DFT results

With DD-r2SCAN, we obtain for the O$_\text{N}$–H$_\text{i}$ center in beta-Si$_3$N$_4$ (N sublattice position coordinated by 3 Si atoms, mean separation 1.73 Å, total spin magnetization 0 μB (charge state +2), 1 μB (charge state +1)) (remark: one charge is never the lowest (negative U); the pair isn't bound at some charges; the carrier changes its orbital on the way; such barriers missed their lab check, and real ones can be far lower) a classical activation energy for hole capture at charge +1, from the CC diagram of 1.85 eV and a Marcus-theory energy barrier to hole capture, initial charge +1 of 0.89 eV.

With DD-r2SCAN, we obtain for the Ga$_\text{Si}$–Cr$_\text{i}$ center in diamond cubic Si (total magnetic moment 4 μB for q = +1 and 5 μB for q = 0) (remark: the carrier changes its orbital on the way; from an extrapolated curve; such barriers missed their lab check, and real ones can be far lower) a classical activation energy for hole capture at charge 0, from the CC diagram of 0.14 eV.